[HSE06 hybrid DFT] InAl3As2Sb2 (space group P-4m2), neutral As-on-Al antisite (next to 2 As and 2 Sb), 32-atom cell, from the pure elements (remark: doubtful: it includes the strain energy of another functional's geometry): formation enthalpy = 2.12 eV